Crystal, Space group, Case, Functional, Remark, Result, experimental value
Al3BAs4(11-20), R3m, 9.6 Å film, PBE, -, ionization potential 4.83 eV, -
AlGaIn2O6, P-6m2, "neutral indium self-interstitial (In_i), 30-atom cell, from the pure elements", PBEsol+D3(BJ), doubtful: it includes the strain energy of another functional's geometry, formation energy 4.56 eV, -
AuIn2Sb3, Imm2, -, r²SCAN+rVV10, -, volume 32.5 Å³/atom, -
IrMnB4(110), Pmm2, 4.8 Å film, PET-OMat-S (machine-learned potential), -, surface energy 1.75 J/m2, -
CuCo2, P2/m, -, PBE, -, computed band gap 0.00 eV, -
fluorite-type CoSi2(111), -, 9.2 Å film, WC, -, density of states within about 0.2 eV of the Fermi level 0.695 states/eV per atom, -
zinc-blende CdTe, F-43m, "(110) surface, 7.0 Å film", HSE06, -, electron affinity 3.59 eV, "CdTe (zinc blende, F-43m): electron affinity 4.3 eV"
W3NbS8, Pmm2, "substitutional phosphorus impurity at the sulfur site (P_S) (site 3 of 4), 1 in 16", PBE+D3(BJ), -, substitution energy 1.86 eV, -